Calculated properties

Ba2Pb4HfO8 (I4/mmm) was studied in N12-SX, where its theoretical direct gap Eg,dir equals 1.889 eV.
Within PET-OMAD-S (machine-learned potential), Sr2CaPBi (P4/mmm) (at p = 1.5 GPa) is found to have a cell volume per atom of 33 Å3/atom.
Within rVV10, C2Cl16Si6 (P-1) (at p = 4.5 GPa) (remark: without LO-TO splitting) is found to have a highest Γ-point phonon frequency of 871 1/cm.
Within vdW-DF-cx, Ag2CoSiTe4 (I-42m) (+0.8% (001) biaxial strain) is found to have a magnetic moment of 0.4 Bohr magnetons per atom.